AgMo7 [No. 229] by EAM (force field) → lowest Γ-point phonon frequency excluding acoustic modes (imaginary reported as negative) 130.4 cm⁻¹
Ga2Al2AsSb3 [Pm] by MACE-MPA-0 (machine-learned potential) → lowest Γ-point phonon frequency excluding acoustic modes (imaginary reported as negative) 49.81 cm⁻¹
half-Heusler ZrCoBi, uniaxial strain ε = -1.5% along [001] by DFT (PBEsol) → lowest Γ-point phonon frequency excluding acoustic modes (imaginary reported as negative) 176.7 cm⁻¹, relative permittivity εr (electronic contribution, averaged over directions) 19.99, static refractive index n(0) averaged over directions 4.471
TaSi [No. 65] by DFT (PBE) → lowest Γ-point phonon frequency excluding acoustic modes (imaginary reported as negative) -97.92 cm⁻¹
Ge3STe2 [No. 139] by MACE-MPA-0 (machine-learned potential) → lowest Γ-point phonon frequency excluding acoustic modes (imaginary reported as negative) -137.6 cm⁻¹
gallium monosulfide (GaS) [No. 166], +2.4% equibiaxial strain in (0001), other strain components zero by r2SCAN+rVV10 → lowest Γ-point phonon frequency excluding acoustic modes (imaginary reported as negative) 74.79 cm⁻¹
W3Ta [P2/m] by DFT (PBE) → lowest Γ-point phonon frequency excluding acoustic modes (imaginary reported as negative) 143.2 cm⁻¹
InGa3Sb4 [No. 115] by DFT (PBEsol) → lowest Γ-point phonon frequency excluding acoustic modes (imaginary reported as negative) 37.90 cm⁻¹
Cs2AuSbBr6 [No. 123] by PET-MAD-S 1.6 (machine-learned potential) → lowest Γ-point phonon frequency excluding acoustic modes (imaginary reported as negative) 20.02 cm⁻¹
alpha-lithium metaaluminate, -1% isotropic strain within the (0001) plane by rigid-ion Morse (force field) → lowest Γ-point phonon frequency excluding acoustic modes (imaginary reported as negative) 306.8 cm⁻¹
B3N2P [No. 44], sheared by +3% between the [001] and [100] axes by MACE-MPA-0 (machine-learned potential) → lowest Γ-point phonon frequency excluding acoustic modes (imaginary reported as negative) 278.6 cm⁻¹
TaSnTe4, two-dimensional (2D) nanosheet by r2SCAN meta-GGA → lowest Γ-point phonon frequency excluding acoustic modes (imaginary reported as negative) -35.52 cm⁻¹
Mo2Ru2CN3 [No. 156] by MACE-MPA-0 (machine-learned potential) → lowest Γ-point phonon frequency excluding acoustic modes (imaginary reported as negative) -50.89 cm⁻¹
Au3Zn [No. 221] by PET-OMat-S (machine-learned potential) → lowest Γ-point phonon frequency excluding acoustic modes (imaginary reported as negative) 56.86 cm⁻¹
tetragonal lead titanium oxide by DFT (PBE) → lowest Γ-point phonon frequency excluding acoustic modes (imaginary reported as negative) 94.91 cm⁻¹, relative permittivity εr (electronic contribution, averaged over directions) 6.149, static refractive index n(0) averaged over directions 2.480 [expt.: electronic permittivity 6.25, refractive index 2.668 (ceramic, at 633 nm)]
β-Li3N [P63/mmc] by PBEsol+D3(BJ) → lowest Γ-point phonon frequency excluding acoustic modes (imaginary reported as negative) 247.1 cm⁻¹